Calculated properties

Task: estimate the r2SCAN result for the Ga_{i} defect in wurtzite gallium nitride (charge +3) (remark: such values missed their lab check, which had only other elements).
Answer: initial-state Ga 2p binding-energy shift from the perfect crystal (one atom 0.0 Å from the defect's centre) 3.13 eV, initial-state Ga 2p binding-energy shift from the perfect crystal (mean over 3 atoms 2.4 Å from the defect's centre) 1.97 eV and initial-state Ga 2p binding-energy shift from the perfect crystal (mean over 3 atoms 2.6 Å from the defect's centre) 1.65 eV

Task: estimate the r2SCAN result for the C_{i} defect in β-gallium oxide (charge 0, on the O site with 3 Ga at 1.84 to 1.94 Å) (remark: such values missed their lab check, which had only other elements).
Answer: initial-state Ga 2p binding-energy shift from the perfect crystal (one atom 1.9 Å from the defect's centre) -0.03 eV, initial-state Ga 2p binding-energy shift from the perfect crystal (one atom 2.0 Å from the defect's centre) -0.18 eV, initial-state Ga 2p binding-energy shift from the perfect crystal (one atom 2.7 Å from the defect's centre) 0.13 eV, initial-state Ga 2p binding-energy shift from the perfect crystal (one atom 3.1 Å from the defect's centre) 0.01 eV and initial-state Ga 2p binding-energy shift from the perfect crystal (one atom 3.2 Å from the defect's centre) 0.05 eV

Task: estimate the r2SCAN result for a nearest-neighbor Si_{Ga}–V_{Ga} pair in zincblende gallium arsenide (F-43m) (charge -2) (remark: such values missed their lab check, which had only other elements; one k-point can split like atoms by about 0.3 eV).
Answer: initial-state Ga 2p binding-energy shift from the perfect crystal (mean over 2 atoms 3.3 Å from the defect's centre) -0.45 eV, initial-state Ga 2p binding-energy shift from the perfect crystal (mean over 2 atoms 3.4 Å from the defect's centre) -0.49 eV, initial-state Ga 2p binding-energy shift from the perfect crystal (one atom 4.4 Å from the defect's centre) -0.60 eV, initial-state Ga 2p binding-energy shift from the perfect crystal (mean over 4 atoms 5.2 Å from the defect's centre) -0.63 eV and initial-state Ga 2p binding-energy shift from the perfect crystal (one atom 5.9 Å from the defect's centre) -0.60 eV

Task: estimate the r2SCAN result for Al on Zn's site next to a vacancy of Zn in InGaZnO4 (P2/m) (Ga and Zn ordered in rows, charge -1) (remark: such values missed their lab check, which had only other elements).
Answer: initial-state Ga 2p binding-energy shift from the perfect crystal (mean over 2 atoms 2.8 Å from the defect's centre, the lower in value of 2 sorts there) -0.49 eV, initial-state Ga 2p binding-energy shift from the perfect crystal (mean over 2 atoms 2.8 Å from the defect's centre, the higher in value of 2 sorts there) -0.17 eV, initial-state Zn 2p binding-energy shift from the perfect crystal (mean over 2 atoms 3.6 Å from the defect's centre) -0.41 eV, initial-state Ga 2p binding-energy shift from the perfect crystal (one atom 4.3 Å from the defect's centre, the lower in value of 2 sorts there) -0.53 eV and initial-state Ga 2p binding-energy shift from the perfect crystal (one atom 4.3 Å from the defect's centre, the higher in value of 2 sorts there) -0.13 eV